Calculated properties

crystal	symmetry	case	functional	mean NN distance [angstrom]	mean distance between the tantalum site and the 3 closest atoms [angstrom]
Ta<sub>2</sub>Ti<sub>2</sub>CN	#6	on the lattice of Hf2Ti2CN	PBE	2.168	2.219